First-principles data

When ZnNiF5 (C2/c) is calculated with r²SCAN+U, the average nickel spin moment with its induced spin polarisation included is 1 μ_B.
When Nb₆MnCu (I4/mmm) is calculated with r2SCAN (remark: With all its spins parallel, the crystal lies 39 meV per spin above this order in r2SCAN, which is far more than in the model. So its spins don't follow the model, and none of these values can be relied on), the average manganese spin moment with its induced spin polarisation included is 2.35 μ_B.
We ran r²SCAN+U on CrTiO₄ (C2/m) and found that its average chromium spin moment with its induced spin polarisation included is 2 μ_B.
We ran r2SCAN on Mg₂AlCr₃S₈ (R3̄m) and found that its average chromium spin moment with its induced spin polarisation included is 3 μ_B.
When C₄H₁₆Mn₂N₂O₁₄P₂ (P2₁/c) is calculated with r²SCAN+U+rVV10, the average manganese spin moment with its induced spin polarisation included is 5 μ_B.
We ran r²SCAN+U+rVV10 on Tl₂WBr₆ (I4/m) and found that its average tungsten spin moment with its induced spin polarisation included is 2 μ_B.
When Sr₂CeTcO₆ (P2₁/c) is calculated with r2SCAN, the average technetium spin moment with its induced spin polarisation included is 3 μ_B.
We ran r²SCAN+U on CoPt₃O₆ (Cmmm) and found that its average cobalt spin moment with its induced spin polarisation included is 3 μ_B.
When orthorhombic LuFeO₃ (Pnma) is calculated with r2SCAN, the average iron spin moment with its induced spin polarisation included is 4.73 μ_B.
We ran r2SCAN on TmCo₃B₂ (P6/mmm) and found that its average cobalt spin moment with its induced spin polarisation included is 0.37 μ_B.
When AgFeCr₄Se₈ (F4̄3m) is calculated with r2SCAN, the average iron spin moment with its induced spin polarisation included is 4.44 μ_B and the average chromium spin moment with its induced spin polarisation included is 2.86 μ_B.
We ran r2SCAN on Y2CoNi (Amm2) and found that its average cobalt spin moment with its induced spin polarisation included is 0.90 μ_B.
We ran r2SCAN on Ag3Cd2RuO6 (C2/m) and found that its average ruthenium spin moment with its induced spin polarisation included is 2.89 μ_B.
When KGd₂CuS₄ (Cmcm) is calculated with r2SCAN, the average gadolinium spin moment with its induced spin polarisation included is 7 μ_B.
We ran r²SCAN+U on Mn2ZrF8 (C2/m) and found that its average manganese spin moment with its induced spin polarisation included is 5 μ_B.
We ran r2SCAN on Er₃BeCrS₇ (P6₃) and found that its average chromium spin moment with its induced spin polarisation included is 2.86 μ_B.
When Ba₂CaNbO₆ (Fm3̄m) is calculated with r2SCAN, the average oxygen spin moment with its induced spin polarisation included is 0.17 μ_B.
We ran r²SCAN+U on Co2V2O5(SeO3)2 (P21/m) and found that its average cobalt spin moment with its induced spin polarisation included is 3 μ_B.
We ran r2SCAN on Ba₂MnSe₂F₂ (P4̄m2) and found that its average manganese spin moment with its induced spin polarisation included is 4.88 μ_B.
We ran r2SCAN on ErMn₄Al₈ (I4/mmm) (remark: With all its spins parallel, the crystal lies 26 meV per spin above this order in r2SCAN, which is far less than in the model. So its spins don't follow the model, and none of these values can be relied on) and found that its average manganese spin moment with its induced spin polarisation included is 2.49 μ_B.
We ran r2SCAN on LiV2Br6 (P-31m) and found that its average vanadium spin moment with its induced spin polarisation included is 2.5 μ_B.
When Sr₂YCu₂NbO₈ (P4/mmm) is calculated with r2SCAN, the average copper spin moment with its induced spin polarisation included is 0.62 μ_B.
When CaNiF4 (I4/mcm) is calculated with r²SCAN+U, the average nickel spin moment with its induced spin polarisation included is 2 μ_B.
We ran r2SCAN on SrMnAsO6 (P312) and found that its average manganese spin moment with its induced spin polarisation included is 1.99 μ_B.